Calculated properties

Crystal & Space group & Method & Calculated direct band gap [eV] & Calculated energy gap including spin-orbit interaction [eV] & Calculated lowest direct energy gap with spin–orbit effects [eV] \\
\hline
orthorhombic Rb2AgBi & Cmcm, no. 63 & HSE06 hybrid DFT & 1.42 & 1.00 & 1.28 \\